Task: estimate the r2SCAN meta-GGA result for a selenium-for-oxygen substitution in α-alumina (space group R3̄c) (net spin 1 μB at charge +3 and 0 μB at charge +2, in a metastable form at charge +3) (remark: one charge is never the lowest (negative U)).
Answer: generalized coordinate change ΔQ, charge states +3/+2 2.23 amu^½ Å and largest single-atom relaxation between charge states +3 and +2 0.18 angstrom

Task: estimate the CCSD(T)//ωB97X-D3(BJ) result for gaseous WClBr2 (name: dibromochlorotungsten) (remark: not checked against measurements).
Answer: first vertical ionization energy 8.20 eV, VEA 1.54 eV, AEA 2.03 eV and anion vertical electron detachment energy (VEDE) 2.62 eV

Task: estimate the r²SCAN-D4/SMD//B3LYP-D4 result for the Si(GeH₃)(OH)₂-GeH₃ + HF₂⁻ + NH₄⁺ reaction (aqueous, Si-Ge cleavage, SiGe cluster model) (3 further explicit waters, etchant at 1 mol/L, its parts already together, associative path) (remark: this method missed its lab check; the change with temperature is unreliable; ωB97M-V's barriers for Ge and SiGe are far above those from measured etch rates).
Answer: log10 of the per-bond transition state theory rate in s⁻¹ at 80 °C with 1 M preformed etchant complex 5.3

Task: estimate the HSE06 ΔSCF on r²SCAN geometries result for an In atom (neighbours O at 2.06, 2.09, 2.25 and 2.49 Å; H at 1.82 Å; nearest metal Zn at 3.28 Å; 1.82 Å from the defect) at interstitial H (charge -1; as H on metal; nearest metals In at 1.8 Å, In at 2.0 Å, Ga at 2.8 Å, Zn at 3.3 Å and Zn at 3.4 Å) in amorphous In-Ga-Zn-O (In:Ga:Zn = 4:2:3) (remark: not checked against measurements; a learned potential made the glass; usually not the lowest form at this charge; includes a lasting rearrangement of the glass; without the cell's charged background, about 0.2 eV higher per unit of positive charge).
Answer: E_B(In 3d) − ⟨E_B(In 3d, defect-free film)⟩ 0.23 eV

Q: What does PBE0-D3(BJ)//ωB97X-D3(BJ) give for the reactant complex of the gas-phase abstraction Ru(cymene)(tmm) + H → Ru(cyclo[C(CH(CH3)2)CHCHC(CH2)CHCH])(tmm) + H2 (doublet; cymene: p-cymene, tmm: trimethylenemethane) (remark: not checked against measurements)?
A: The relative enthalpy at 298 K (vs. separated reactants) is -0.1 kJ mol⁻¹.

Task: estimate the HSE06-D3(BJ)//r²SCAN+rVV10 result for the reaction GaCl3(g) → GaCl2* + Cl* (dissociative adsorption) at the two atoms of one dimer (bare Ge and bare Ge) on otherwise H-passivated Ge(001)-2×1 surface (2.56 nm² cell) (remark: not checked against measurements).
Answer: best-site reaction energy, separated reactants to product (best of the sites found) -2.28 eV

Q: What does r2SCAN meta-GGA give for an O atom (bonded to 2 In and 1 Zn; 3.23 Å from the defect) at an O vacancy holding one H (charge +1; as H on metal; the missing O was bonded to 3 In and 1 Ga; nearest metals Ga at 1.9 Å, In at 2.5 Å, In at 2.5 Å, In at 2.6 Å and Ga at 3.3 Å) in InGaZnO₄ in a low-density amorphous state at 5.53 g/cm³ (remark: such values missed their lab check; a learned potential made the glass)?
A: The ¹⁷O quadrupolar coupling constant C_Q is 4.86 MHz and the η (EFG) is 0.59.

Q: What does RPBE on rescaled r²SCAN geometries give for an isolated 2.34 nm thick (110) slab of Ta (tantalum) (space group Im3̄m) (10 atomic layers) (remark: this method missed its lab check on elements' work functions)?
A: The Φ is 4.61 eV.

Task: estimate the ωB97M-V//ωB97X-D3(BJ) result for gaseous ZrF3(thf) (name: trifluoro(tetrahydrofuran)zirconium) (remark: not checked against measurements).
Answer: AEA 0.38 eV

Q: What does HSE06 on r²SCAN geometries give for an O atom (of a hydroxyl; neighbours In at 2.16 Å (which has 6 O), In at 2.30 Å (6 O); H at 0.984 Å; 0.98 Å from the defect) at interstitial H (charge -1; as a hydroxyl; nearest metals Zn at 2.2 Å, In at 2.6 Å, Zn at 2.9 Å, In at 3.1 Å and In at 3.1 Å) in amorphous indium zinc oxide with an atomic In:Zn ratio of 2:1 (remark: such values missed their lab check; a learned potential made the glass; the structure isn't a minimum in HSE06; it may ionize in a larger cell; metals trap two of the electrons, and in HSE06 such forms are almost never as stable as charge +1; includes a lasting rearrangement of the glass)?
A: The ¹⁷O quadrupolar coupling constant C_Q is -6.48 MHz and the η (EFG) is 0.57.

Task: estimate the r²SCAN+rVV10 result for monoclinic (P21/c) Hf0.5Zr0.5O2 with La on 6.25% of the cation sites, compensating vacancies on 1.56% of the O sites and uncompensated vacancies on 3.12% of the O sites (stress-free, one quasi-random Hf15Zr15La2O61 cell).
Answer: ECN(La) 5.6, average length of bonds to La 2.390 angstrom, ECN(Hf) 6.4, average length of bonds to Hf 2.123 angstrom, ECN(Zr) 6.4 and average length of bonds to Zr 2.141 angstrom

Task: estimate the transition-state theory on rev-vdW-DF2//r²SCAN+rVV10 result for the reaction O-H* + Hf(MeCp)2Me(OMe) → O-Hf(MeCp)2(OMe)* + CH4 (Hf(MeCp)2Me(OMe) = methoxo(methyl)bis(methylcyclopentadienyl)hafnium) at a full inhibitor layer of acetic acid (bound by AcOH + OH* → C2H3O2* + H2O; 6.7 per nm²), less one molecule per cell, on non-crystalline HfO₂ with 6.7 surface OH groups per square nanometer (1.19 nm² cell, gas at 10 Pa) (remark: not checked against measurements; a lower path may exist; a spectator ligand has slipped on or left its metal; a surface atom is drawn up, over an unknown barrier; an unconfirmed saddle; one patch of a glass that a learned potential made; with estimated vibrations).
Answer: log10 of the site-normalised net rate (s⁻¹) at 150 °C, parallel reactions not considered -18.7, log10 of the site-normalised net rate (s⁻¹) at 250 °C, parallel reactions not considered -16.1 and log10 of the site-normalised net rate (s⁻¹) at 350 °C, parallel reactions not considered -14.3

Q: What does transition-state theory on ωB97M-V//r²SCAN+rVV10 give for the reaction O-H* + MoO2Cl2 → O-MoO2Cl* + HCl at a full inhibitor layer of butyl(dimethylamino)dimethylsilane (bound by SiMe2(nBu)(NMe2) + H* → SiC6H15* + C2H7N; 2.1 per nm²) on non-crystalline SiO₂ with 4.1 surface OH groups per square nanometer (1.45 nm² cell, gas at 10 Pa) (remark: not checked against measurements; one patch of a glass that a learned potential made; the slab has a lower form; with estimated vibrations)?
A: The log10 of the site-normalised net rate (s⁻¹) at 250 °C, parallel reactions not considered is -4.6, the log10 of the site-normalised net rate (s⁻¹) at 400 °C, parallel reactions not considered is -3.6 and the log10 of the site-normalised net rate (s⁻¹) at 550 °C, parallel reactions not considered is -3.0.

Task: estimate the r²SCAN-D4/SMD//B3LYP-D4 result for In-N bond breaking by OH⁻(aq) in InN modeled as an In(OH)₂(H₂O)-NHIn(OH)₂(H₂O) cluster (3 further explicit waters, etchant at 1 mol/L, hydrolysis) (remark: this method missed its lab check; includes the metal's uptake of water; the metal may hold too few waters; forms with a further bridge, which can be much lower, were left out).
Answer: G(reactant complex) − G(separated reactants) at 25 °C -51.1 kJ mol⁻¹, Gibbs energy of activation Δ‡G from separated reactants (indium–nitrogen bond cleavage, T = 25 °C) 3.1 kJ mol⁻¹ and relative Gibbs energy of the post-reaction complex (25 °C, separated reactants as zero) -58.0 kJ mol⁻¹

Task: estimate the r2SCAN meta-GGA result for a Zn atom (bonded to 3 O; 2.83 Å from the defect) at an O vacancy holding one H (charge -1; as H on metal; the missing O was bonded to 1 In and 3 Zn; nearest metals In at 1.9 Å, Zn at 1.9 Å, Zn at 2.3 Å, Zn at 2.4 Å and Zn at 3.6 Å) in amorphous indium zinc oxide with an atomic In:Zn ratio of 1:2 (remark: not checked against measurements; a learned potential made the glass; it may ionize in a larger cell; metals trap two of the electrons, and in HSE06 such forms are almost never as stable as charge +1; without the cell's charged background, about 0.2 eV higher per unit of positive charge; with the core hole its sign may differ).
Answer: ΔE_B(Zn 1s, initial state) with respect to the pristine-film Zn average 0.84 eV and Zn 1s binding energy shift in the initial-state approximation, relative to the same atom without the defect 0.07 eV

Q: What does one-shot HSE06 on r²SCAN+rVV10 orbitals and geometries give for a free-standing ZrO₂ slab (parent phase: monoclinic P21/c, orientation: (011), cation layers: 8) (with 1 H2O taken up on each face per 38 Å² cell) (remark: the same calculation in r2SCAN+rVV10 missed its lab check)?
A: The E_surf (mean of both faces, relative to the crystal and free H2O at 0 K) is 0.61 J m⁻² and the E_ads per H₂O on the clean slab (negative if exothermic) is -2.066 eV.

Task: estimate the r²SCAN+rVV10 result for non-polar orthorhombic (Pbcn) HfO2 with Al on 6.25% of the cation sites and compensating vacancies on 1.56% of the O sites, with the dopants filling adjacent cation planes in turn, normal to the polar phase's c axis (stress-free, Hf30Al2O63 cell).
Answer: V/N_cation 35.91 Å^3

Q: What does PBE0-D4//rev-vdW-DF2 give for solid Mo(C5Me5)(NtBu)Cl2 (molecular crystal, space group P212121, 4 formula units per primitive cell) (remark: the same calculation in rev-vdW-DF2 missed its lab check on differences between like compounds)?
A: The electronic sublimation energy (no vibrational corrections) is 102.1 kJ mol⁻¹, the latent heat of sublimation at 298 K, estimated by subtracting 2RT from the static energy is 97.2 kJ mol⁻¹ and the D4 dispersion correction to the static sublimation energy is 98.3 kJ mol⁻¹.

Task: estimate the r2SCAN meta-GGA result for an In atom (bonded to 5 O; 2.99 Å from the defect) at an O vacancy (charge +2; the missing O was bonded to 2 In and 1 Ga; nearest metals In at 2.2 Å, Ga at 2.3 Å, In at 2.6 Å, In at 3.0 Å and Ga at 3.4 Å) in amorphous In-Ga-Zn-O (In:Ga:Zn = 3:2:1) (remark: such values missed their lab check, which had only other elements; a learned potential made the glass).
Answer: QCC C_Q for In-115 192 MHz and η (EFG) 0.85

Q: What does LC-ωPBE-D3(BJ)/SMD//B3LYP-D4 give for the cleavage of the Si–O bond of the borosilicate glass model cluster SiF₃-OB(OH)₃⁻ by aqueous HF (3 further explicit waters, etchant at 1 mol/L, associative path) (remark: this method missed its lab check)?
A: The G(reactant complex) − G(separated reactants) at 25 °C is 7.6 kJ mol⁻¹, the G_rel of the 1st TS (forming Si–F bond, 25 °C, zero at separated reactants) is 22.1 kJ mol⁻¹, the free-energy difference at 25 °C (first intermediate, an adduct, minus separated reactants) is -15.7 kJ mol⁻¹, the Gibbs free energy of the second transition state (H transfer) relative to the separated reactants at 25 °C is 4.3 kJ mol⁻¹, the Gibbs energy ΔG of the 2nd intermediate (addition complex) relative to the infinitely separated reactants at 25 °C is 0.8 kJ mol⁻¹ and the relative Gibbs energy of the third transition state (Si-O bond formation, 25 °C, separated reactants = 0) is 11.4 kJ mol⁻¹.

Task: estimate the scalar-relativistic LDA result for an isolated neutral La–Pt atom pair (lowest electronic state found, classical scattering by the repulsive part of the potential, by centre-of-mass energy) (remark: not checked against measurements).
Answer: diffusion cross section at 100 eV 5.39 Å², diffusion cross section at 300 eV 3.73 Å², diffusion cross section at 1000 eV 2.25 Å² and diffusion cross section at 3000 eV 1.27 Å²

Task: estimate the optB88-vdW//r²SCAN+rVV10 result for the reaction Mo(NMe2)4 → Mo(NMe2)3* + NMe2* (with one of the surface's OH2 pulled off it and onto the Mo in the product's settled form; Mo(NMe2)4 = tetrakis(dimethylamido)molybdenum) on non-crystalline Ta₂O₅ with 4.7 surface OH groups per square nanometer (1.27 nm² cell) (remark: r2SCAN+rVV10 missed its lab check on barriers; from a constrained structure, not a true saddle; one patch of a glass that a learned potential made; the slab has a lower form).
Answer: activation energy E_a referenced to the adsorbed state -0.07 eV and E_TS relative to the separated reactants -1.85 eV

Q: What does r²SCAN+rVV10 give for Ta adatom on free-standing 1H-MoS₂ monolayer with a MoS_3 vacancy cut from the upper face, one Mo removed with three of its S neighbours (where it lands from below)?
A: The Ta Bader charge is 1.36 e, the site-projected moment of Ta (Hirshfeld scheme) is 0.07 Bohr magnetons, the spin moment of the whole cell (N↑ − N↓) is 1 Bohr magnetons, the minimum Ta–S distance is 2.35 angstrom and the minimum Ta–Mo distance is 2.99 angstrom.

Task: estimate the PBE0-D3(BJ)//ωB97X-D3(BJ) result for gaseous FeH2(CO)4 (name: tetracarbonyldihydridoiron) (remark: not checked against measurements).
Answer: first vertical ionization energy 9.28 eV and adiabatic electron affinity (anion optimises to a rearranged structure) 0.74 eV